DFT results

tetragonal intermetallic Li₂Sn₅ (No. 127) (r2SCAN structure) was studied in r2SCAN + spin-orbit coupling + Boltzmann transport with a constant relaxation time (remark: the same calculation in r2SCAN missed its lab check on Hall coefficients for a constant mean free path; a component's sign depends on the scattering that is assumed), where its normal Hall coefficient at 295 K (low field along a, negative for n-type conduction) equals 0.386 ×10⁻¹⁰ m³/C, its initial slope dρ_H/dB of the ordinary Hall resistivity at 295 K for B ∥ c (negative if electron-like) equals 0.210 ×10⁻¹⁰ m³/C and its ordinary Hall effect (OHE) coefficient averaged over orientations at 295 K (weak field, negative for electrons) equals 0.327 ×10⁻¹⁰ m³/C.